Computed values

MgZnGeO4 (space group Cm, monoclinic), on the lattice of MgZnHfO4 by HSE06+BSE (remark: doubtful: a control may not isolate what it is meant to, or may not be quite as described) => median energy of optical excitations 7.623 eV